Simulation summary

We ran r2SCAN+rVV10//rev-vdW-DF2 on the elementary step cyclo[C(C)CHCHC(CC)CHCH]* + O* -> cyclo[C(C)CCHC(CC)CHCH]* + OH* on the Ru(0001) surface (remark: not checked against measurements) and found that its ΔrE for separately adsorbed species is 1.15 eV.

When *NH3 + *O → *NH2 + *OH on Mo(110) is calculated with RPBE//rev-vdW-DF2 (remark: not checked against measurements), the ΔrE for separately adsorbed species is 0.46 eV.